Calculated properties

Within r2SCAN+rVV10, a Zn atom (bonded to 2 C, and to 2 Si and Ni of the surface) of intact adsorbed ZnMe2 on bare, unpassivated NiSi(010) (space group No. 62, Pnma setting, b shortest) (surface coverage 0.89 nm⁻²) (remark: the thin slab distorts; the surface is metastable, as it has a lower form; at best metastable, as a reacted form is lower) is found to have a shortest Zn–C bond of 2.00 Å, a max. Zn-C bond distance of 2.08 Å, a min. Zn-Si bond length (to surface) of 2.44 Å, a length of the longest bond from zinc to surface silicon of 2.56 Å, a length of the Zn-Ni bond to the substrate of 2.51 Å and a vertical offset Δz from the highest non-H atom of the pre-adsorption surface of 1.5 Å.